{"formula": "CuNi4La", "sg": "P-6m2", "case": "point defect Mn_Cu, 1 in 6", "xc": "DFT (r2SCAN)", "N(E) within ~0.4 eV of EF [states/eV per atom]": 0.763, "spin polarization P close to the Fermi level [%]": -40.87, "total magnetic moment per cell [μ_B]": 10.11, "largest on-site spin moment [μ_B]": 3.699}
{"formula": "WIr", "case": "(110) film, about 8 Å thick ({100} on the underlying cubic axes), with Co for the outermost Ir", "xc": "DFT (r2SCAN)", "remark": "doubtful", "E_vac − EF [eV]": 4.3}
{"formula": "PoSbBr", "sg": "P3m1", "case": "ultrathin sheet, 1 layer", "xc": "PET-MAD-S 1.6+D3(BJ) (machine-learned potential)", "enthalpy of formation [eV atom⁻¹]": -0.3}
{"formula": "Ru5TiSi4", "sg": "P4/mmm", "case": "(110) surface, 8.3 Å film", "xc": "MACE-MPA-0 (machine-learned potential)", "E_surf [J/m2]": 1.9}